First-principles data

Formula, Space group, Theory, Remark, Result
TaNb2, Fmmm, LAK, -, density of states within about 0.2 eV of the Fermi level 1.315 states/eV per atom; mean Fermi velocity 4.942 10⁵ m/s
tungsten(VI) oxide, #221, PBE, without LO-TO splitting, highest zone-center phonon 556 cm⁻¹